r2SCAN+rVV10 run on SrGeO3 [P-1] finished: ρ = 4.31 g cm⁻³, decomposition energy ΔE_d (compound minus competing phases) = 35 meV/atom, cohesive energy = 5.45 eV atom⁻¹; vs lab value: SrGeO3 (triclinic, P-1): density = 4.47 g/cm³ (direct density measurement)